Calculated properties

At the DFT (r2SCAN) level, BaNi₃Se₄ (P2₁/c) shows a mass per unit volume of 5.97 g/cm3, an energy relative to competing phases of 104 meV per atom, a cohesive energy Ec of 4.02 eV per atom and an electronic density of states at the Fermi level N(EF) of 0.29 per eV per atom.
According to r2SCAN+U, Cu2SeO6 (P-1) has a V/N of 12.9 Å3/atom.
According to r2SCAN+rVV10, Cu₂ReCl₆ (P-31c) has a bulk elastic modulus of 23 GPa.
According to r2SCAN+U+rVV10, Ni₂Fe₁₀O₁₅(SeO₃)₂ (R-3c) has a mass per unit volume of 5.32 g/cm3 and an energy relative to competing phases of 83 meV per atom.
According to r2SCAN+rVV10, Fe₂HfSe₄ (P-1) has a theoretical VBM–CBM gap of 0.38 eV.
At the DFT (r2SCAN) level, CrS (Cmcm) (remark: the magnetic order is undecided) shows a magnetization M of 0.00 μB/atom.
According to r2SCAN+rVV10, a ReTe₂Cl₁₂(0 0 1) slab (P-1) has a γ_surf of 0.10 J m-2.
According to r2SCAN+U, LuNi7O8 (I4/mmm) has a maximum atomic magnetic moment μ_max of 1.71 μB, a μ_0M_s of 0.00 T, a modulus of the electron spin polarization P(EF) of 0.00 % and an energy advantage of parallel spin alignment over the best alternative arrangement of -43 meV per magnetic atom.
According to r2SCAN+rVV10, MgCN₂ (P6₃/mmc) has a magnetization M of 0.00 μB/atom.
According to DFT (r2SCAN), LiMgSc₃V₂N₆ (R3m) has a V/N of 10.2 Å3/atom.
At the r2SCAN+U level, Cu₂Ni₂O₅ (P-1) shows a theoretical direct gap Eg^dir of 0.63 eV.
According to DFT (r2SCAN), SrZr3CS5 (Amm2) has a mass per unit volume of 4.35 g/cm3, an energy relative to competing phases of 73 meV per atom, a cohesive energy Ec of 5.88 eV per atom and an electronic density of states at the Fermi level N(EF) of 0.15 per eV per atom.
According to DFT (r2SCAN), In₂N (P4/nmm) has a V/N of 19.6 Å3/atom.
At the r2SCAN+rVV10 level, ZnSnP2 (P-4m2) shows a bulk elastic modulus of 77 GPa. As measured, ZnSnP2 (chalcopyrite, I-42d) has a bulk modulus of 69.4 GPa (298 K).
According to DFT (r2SCAN), CuIr₂O₅ (Pmma) has a maximum atomic magnetic moment μ_max of 0.55 μB, a μ_0M_s of 0.00 T, a modulus of the electron spin polarization P(EF) of 0.00 % and an energy advantage of parallel spin alignment over the best alternative arrangement of -40 meV per magnetic atom.
At the DFT (r2SCAN) level, Ti₂MoFe₆ (P-3m1) shows a maximum atomic magnetic moment μ_max of 2.76 μB, a μ_0M_s of 1.04 T, a modulus of the electron spin polarization P(EF) of 6 % and an energy advantage of parallel spin alignment over the best alternative arrangement of 12 meV per magnetic atom.
According to r2SCAN+rVV10, ZnSnSe₂ (Pna2₁) has a magnetization M of 0.00 μB/atom.
According to r2SCAN+rVV10, B₁₄Se₅ (P2₁/m) has a magnetization M of 0.00 μB/atom.
According to hybrid DFT (HSE06), strontianite (SrCO₃) (Pnma) has a theoretical VBM–CBM gap of 6.44 eV.
At the DFT (PBEsol) level, Rh2P (Fm-3m) shows a shear elastic modulus of 97 GPa and a Young's modulus E of 258 GPa.
According to r2SCAN+rVV10, Sn₂MoO₇ (P-1) has a V/N of 11.8 Å3/atom.
At the DFT (r2SCAN) level, MnTc3O8 (P2) shows a maximum atomic magnetic moment μ_max of 2.49 μB and a μ_0M_s of 0.00 T.
According to DFT (r2SCAN), Cu₂SiO₅ (P-1) has a formation enthalpy of -1.44 eV per atom.
According to DFT (r2SCAN), YCoC (P4₂/mmc) has a formation enthalpy of -0.37 eV per atom.